Computed values

HSE06 (partly with r2SCAN force constants) + T-matrix and Boltzmann transport gives Zn on the Si site (Zn(Si)) in 4H-SiC (P6_3mc, #186) (4H polytype, hexagonal (h) Si site, neutral, 2 unpaired electrons, averaged over directions) (remark: the same calculation in r2SCAN missed its lab check; leaves out scattering by the defect's spin or reorientation; rough, as its electronic state depends on the k-points) a threshold defect concentration (10% decrease in lattice thermal conductivity κ_lat, 300 K) of 1.5e+18 cm^-3 and a threshold defect concentration (50% decrease in lattice thermal conductivity κ_lat, 300 K) of 3.8e+19 cm^-3.